First-principles data

With LAK on r2SCAN geometries, we obtain for an In atom (bonded to 6 O at 2.09 to 2.32 Å) in amorphous phase of In-Ga-Zn-O with 2:1:1 cation stoichiometry (defect-free, melt-quenched sample 6) (remark: such values missed their lab check, which had only other elements; a learned potential made the glass) a nuclear quadrupole interaction constant C_Q(¹¹⁵In) of 239 MHz.
Calculations on an In atom (bonded to 6 O; 3.86 Å from the defect) at interstitial H (charge -1; as H on metal; nearest metals In at 1.8 Å, Zn at 1.9 Å, In at 2.7 Å, Zn at 2.8 Å and Zn at 3.6 Å) in amorphous In-Ga-Zn oxide (In:Ga:Zn = 5:1:3) with LAK on r2SCAN geometries (remark: such values missed their lab check, which had only other elements; a learned potential made the glass; usually not the lowest form at this charge; the sign means little, as η is near 1) yield a nuclear quadrupole interaction constant C_Q(¹¹⁵In) of 179 MHz.
With r2SCAN, we obtain for an In atom (bonded to 6 O; 2.85 Å from the defect) at interstitial H (charge -1; as a hydroxyl; nearest metals Ga at 2.4 Å, Ga at 2.5 Å, Zn at 2.5 Å, Zn at 2.7 Å and In at 2.9 Å) in amorphous InGaZnO4 with a low mass density of 5.53 g cm⁻³ (remark: such values missed their lab check, which had only other elements; a learned potential made the glass; metals trap two of the electrons, and in HSE06 such forms are almost never as stable as charge +1; includes a lasting rearrangement of the glass) a nuclear quadrupole interaction constant C_Q(¹¹⁵In) of -161 MHz and an asymmetry ηQ of the quadrupole coupling tensor of 0.73.
Calculations on an In atom (bonded to 6 O; 3.29 Å from the defect) at interstitial H (charge -1; as H on metal; nearest metals In at 1.8 Å, Ga at 2.4 Å, Zn at 2.6 Å, Zn at 2.7 Å and Ga at 3.3 Å) in amorphous phase of In-Ga-Zn-O with 1:1:4 cation stoichiometry with LAK on r2SCAN geometries (remark: such values missed their lab check, which had only other elements; a learned potential made the glass; usually not the lowest form at this charge) yield a nuclear quadrupole interaction constant C_Q(¹¹⁵In) of 200 MHz.
With LAK on r2SCAN geometries, we obtain for an In atom (bonded to 5 O; to 6 O without the defect; 3.02 Å from the defect) at interstitial H (charge -1; as H on metal; nearest metals Zn at 1.8 Å, In at 1.8 Å, In at 2.8 Å, Ga at 2.9 Å and In at 3.0 Å) in amorphous phase of In-Ga-Zn-O with 4:1:1 cation stoichiometry (remark: such values missed their lab check, which had only other elements; a learned potential made the glass; usually not the lowest form at this charge) a nuclear quadrupole interaction constant C_Q(¹¹⁵In) of 230 MHz.
With LAK on r2SCAN geometries, we obtain for an In atom (bonded to 6 O; 3.53 Å from the defect) at an O vacancy holding one H (charge -1; as H on metal; the missing O was bonded to 3 In and 1 Ga; nearest metals In at 2.0 Å, Ga at 2.1 Å, In at 2.5 Å, In at 3.3 Å and In at 3.6 Å) in indium gallium oxide (amorphous, 3 In per 1 Ga) (remark: such values missed their lab check, which had only other elements; a learned potential made the glass; it may ionize in a larger cell; metals trap two of the electrons, and in HSE06 such forms are almost never as stable as charge +1; includes a lasting rearrangement of the glass) a nuclear quadrupole interaction constant C_Q(¹¹⁵In) of 142 MHz.
Calculations on an In atom (bonded to 6 O; to 5 O without the defect; 3.63 Å from the defect) at an O vacancy holding one H (charge -1; as H on metal; the missing O was bonded to 3 In; nearest metals In at 2.1 Å, In at 2.2 Å, In at 2.4 Å, Ga at 2.9 Å and In at 3.5 Å) in amorphous phase of In-Ga-Zn-O with 10:1:1 cation stoichiometry with LAK on r2SCAN geometries (remark: such values missed their lab check, which had only other elements; a learned potential made the glass; it may ionize in a larger cell; metals trap two of the electrons, and in HSE06 such forms are almost never as stable as charge +1; includes a lasting rearrangement of the glass) yield a nuclear quadrupole interaction constant C_Q(¹¹⁵In) of 221 MHz.
With HSE06 on r2SCAN geometries, we obtain for an In atom (bonded to 5 O; 2.95 Å from the defect) at an O vacancy holding two H (charge 0; as two H on metals; the missing O was bonded to 3 Ga; nearest metals Ga at 2.0 Å, Ga at 2.0 Å, Ga at 2.5 Å, Ga at 3.2 Å and Ga at 3.6 Å) in indium gallium oxide (amorphous, 1 In per 5 Ga) (remark: such values missed their lab check, which had only other elements; a learned potential made the glass) a nuclear quadrupole interaction constant C_Q(¹¹⁵In) of 261 MHz.
Calculations on an In atom (bonded to 5 O; 3.74 Å from the defect) at an O vacancy (charge +2; the missing O was bonded to 1 In and 2 Ga; nearest metals In at 2.2 Å, Ga at 2.2 Å, Ga at 2.3 Å, In at 3.4 Å and Zn at 3.4 Å) in amorphous phase of In-Ga-Zn-O with 2:3:1 cation stoichiometry with r2SCAN (remark: such values missed their lab check, which had only other elements; a learned potential made the glass) yield a nuclear quadrupole interaction constant C_Q(¹¹⁵In) of 121 MHz and an asymmetry ηQ of the quadrupole coupling tensor of 0.76.
Calculations on an In atom (bonded to 5 O; 2.82 Å from the defect) at interstitial H (charge -1; as a hydroxyl; nearest metals In at 2.5 Å, In at 2.5 Å, In at 2.6 Å, In at 2.8 Å and In at 2.8 Å) in amorphous-phase In2O3 with LAK on r2SCAN geometries (remark: such values missed their lab check, which had only other elements; a learned potential made the glass; it may ionize in a larger cell; metals trap two of the electrons, and in HSE06 such forms are almost never as stable as charge +1; includes a lasting rearrangement of the glass) yield a nuclear quadrupole interaction constant C_Q(¹¹⁵In) of 123 MHz.
With r2SCAN, we obtain for an In atom (bonded to 5 O; 3.93 Å from the defect) at an O vacancy (charge 0; the missing O was bonded to 1 In, 1 Ga and 2 Zn; nearest metals Zn at 1.8 Å, Ga at 2.1 Å, In at 2.5 Å, Zn at 2.6 Å and Zn at 2.9 Å) in amorphous In-Ga-Zn oxide (In:Ga:Zn = 1:1:2) (remark: such values missed their lab check, which had only other elements; a learned potential made the glass) a nuclear quadrupole interaction constant C_Q(¹¹⁵In) of -250 MHz and an asymmetry ηQ of the quadrupole coupling tensor of 0.80.
With r2SCAN with semicore states, we obtain for an In atom (bonded to 5 O at 2.04 to 2.32 Å) in amorphous phase of In-Ga-Zn-O with 3:1:2 cation stoichiometry (defect-free, melt-quenched sample 5) (remark: such values missed their lab check, which had only other elements; a learned potential made the glass; the sign means little, as η is near 1) a nuclear quadrupole interaction constant C_Q(¹¹⁵In) of -144 MHz.
Calculations on an In atom (bonded to 6 O; 3.12 Å from the defect) at interstitial H (charge -1; as H on metal; nearest metals Zn at 1.7 Å, Zn at 1.8 Å, In at 2.8 Å, Zn at 2.9 Å and Zn at 3.1 Å) in indium zinc oxide (amorphous, 1 In per 1 Zn) with HSE06 on r2SCAN geometries (remark: such values missed their lab check, which had only other elements; a learned potential made the glass; usually not the lowest form at this charge) yield a nuclear quadrupole interaction constant C_Q(¹¹⁵In) of 239 MHz.
With HSE06 on r2SCAN geometries, we obtain for an In atom (bonded to 5 O; 2.71 Å from the defect) at an O vacancy holding one H (charge +1; as H on metal; the missing O was bonded to 2 In and 1 Zn; nearest metals Zn at 1.8 Å, In at 2.1 Å, Zn at 2.7 Å, In at 2.7 Å and Zn at 2.9 Å) in indium zinc oxide (amorphous, 1 In per 3 Zn) (remark: such values missed their lab check, which had only other elements; a learned potential made the glass; includes a lasting rearrangement of the glass) a nuclear quadrupole interaction constant C_Q(¹¹⁵In) of 224 MHz.
With HSE06 on r2SCAN geometries, we obtain for an In atom (with a share of the trapped electrons; neighbours O at 2.16, 2.20, 2.25, 2.27 and 2.28 Å; nearest metal Ga at 2.98 Å; 1.94 Å from the defect) at an O vacancy (charge 0; the missing O was bonded to 2 In and 2 Zn; nearest metals Zn at 1.6 Å, Zn at 1.7 Å, In at 1.9 Å, In at 2.6 Å and Ga at 3.4 Å) in amorphous phase of In-Ga-Zn-O with 2:1:2 cation stoichiometry (remark: such values missed their lab check, which had only other elements; a learned potential made the glass) a nuclear quadrupole interaction constant C_Q(¹¹⁵In) of -156 MHz and an asymmetry ηQ of the quadrupole coupling tensor of 0.29.
Calculations on an In atom (bonded to 6 O; 3.23 Å from the defect) at an O vacancy holding one H (charge +1; as H on metal; the missing O was bonded to 1 In and 2 Ga; nearest metals Ga at 1.8 Å, In at 2.0 Å, Ga at 2.7 Å, Ga at 3.0 Å and In at 3.2 Å) in indium gallium oxide (amorphous, 1 In per 1 Ga) with r2SCAN (remark: such values missed their lab check, which had only other elements; a learned potential made the glass) yield a nuclear quadrupole interaction constant C_Q(¹¹⁵In) of 181 MHz and an asymmetry ηQ of the quadrupole coupling tensor of 0.71.
With HSE06 on r2SCAN geometries, we obtain for an In atom (bonded to 6 O; 3.64 Å from the defect) at an O vacancy (charge +2; the missing O was bonded to 2 In and 2 Ga; nearest metals Ga at 2.2 Å, In at 2.6 Å, In at 2.7 Å, Ga at 2.7 Å and Ga at 3.4 Å) in indium gallium oxide (amorphous, 2 In per 1 Ga) (remark: such values missed their lab check, which had only other elements; a learned potential made the glass) a nuclear quadrupole interaction constant C_Q(¹¹⁵In) of -222 MHz.
With HSE06 on r2SCAN geometries, we obtain for an In atom (bonded to 5 O; 3.77 Å from the defect) at interstitial H (charge -1; as a hydroxyl; nearest metals In at 2.5 Å, In at 2.6 Å, Zn at 2.6 Å, Zn at 2.7 Å and In at 2.9 Å) in amorphous phase of In-Ga-Zn-O with 5:1:6 cation stoichiometry (remark: such values missed their lab check, which had only other elements; a learned potential made the glass; it may ionize in a larger cell; metals trap two of the electrons, and in HSE06 such forms are almost never as stable as charge +1; includes a lasting rearrangement of the glass) a nuclear quadrupole interaction constant C_Q(¹¹⁵In) of 277 MHz.
Calculations on an In atom (bonded to 5 O; to 6 O without the defect; 3.93 Å from the defect) at interstitial H (charge -1; as a hydroxyl; nearest metals In at 2.5 Å, In at 2.6 Å, In at 2.6 Å, In at 2.7 Å and In at 3.0 Å) in indium zinc oxide (amorphous, 5 In per 1 Zn) with LAK on r2SCAN geometries (remark: such values missed their lab check, which had only other elements; a learned potential made the glass; it may ionize in a larger cell; metals trap two of the electrons, and in HSE06 such forms are almost never as stable as charge +1; includes a lasting rearrangement of the glass) yield a nuclear quadrupole interaction constant C_Q(¹¹⁵In) of 259 MHz.
With HSE06 on r2SCAN geometries, we obtain for an In atom (bonded to 6 O at 2.09 to 2.57 Å) in amorphous phase of In-Ga-Zn-O with 3:1:1 cation stoichiometry (defect-free, melt-quenched sample 3) (remark: such values missed their lab check, which had only other elements; a learned potential made the glass) a nuclear quadrupole interaction constant C_Q(¹¹⁵In) of 103 MHz.
Calculations on an In atom (bonded to 6 O; 3.81 Å from the defect) at an O vacancy holding two H (charge +2; as one H on metal and a hydroxyl; the missing O was bonded to 1 In and 2 Ga; nearest metals Ga at 1.6 Å, Ga at 2.0 Å, In at 2.6 Å, Ga at 3.2 Å and Ga at 3.3 Å) in amorphous phase of In-Ga-Zn-O with 1:4:1 cation stoichiometry with LAK on r2SCAN geometries (remark: such values missed their lab check, which had only other elements; a learned potential made the glass) yield a nuclear quadrupole interaction constant C_Q(¹¹⁵In) of -194 MHz.